Calculated properties

| formula | space group | functional | frequency of the highest optical mode at q = 0 neglecting LO–TO splitting [cm⁻¹] | phonon frequency ω of the strongest Raman-active mode with 120 < ω < 400 cm⁻¹ [cm⁻¹] | Raman scattering efficiency of the strongest peak in the 120–400 cm⁻¹ range [10⁻⁹ per cm and steradian] | Raman efficiency summed over all non-longitudinal modes between 120 and 400 cm⁻¹ [10⁻⁹ per cm and steradian] | area of the dominant Raman band in the 120–400 cm⁻¹ window normalised to the whole-spectrum area [%] |
|---|---|---|---|---|---|---|---|
| LaTi2O5F | Cm | DFT (r2SCAN) | 751 | 127 | 2040.3 | 2780.1 | 56 |